HSE06 predicts that a sulfur dopant on an oxygen site (S_O) in monoclinic HfO2 (space group P21/c, #14) (charge +1, spin 1/2, on the O site with 3 Hf at a mean 2.08 Å, about C1 symmetry, nucleus: O with 3 Hf at 2.06 to 2.15 Å, 3.0 Å from the atom with the most spin) (remark: this charge is never the stable one) has a ¹⁷O HFC principal value Aii (lowest in magnitude) of -2.73 MHz, a ¹⁷O A-tensor eigenvalue of intermediate magnitude of -2.77 MHz, a ¹⁷O principal hyperfine coupling constant (largest in magnitude) of -15.1 MHz and a core correction A1c to the ¹⁷O Fermi-contact hyperfine coupling of 3.24 MHz.
HSE06 gives the zirconium–vacancy complex (Zr_Si–Va_O) in α-quartz SiO2 (charge +1, spin 1/2, about C1 symmetry, nucleus: O with 2 Si at 1.59 to 1.65 Å, 1.59 Å from the atom with the most spin) (remark: this charge is never the stable one) a ¹⁷O HFC principal value Aii (lowest in magnitude) of -49.2 MHz, a ¹⁷O A-tensor eigenvalue of intermediate magnitude of -49.9 MHz, a ¹⁷O principal hyperfine coupling constant (largest in magnitude) of -86.3 MHz and a core correction A1c to the ¹⁷O Fermi-contact hyperfine coupling of 8.96 MHz.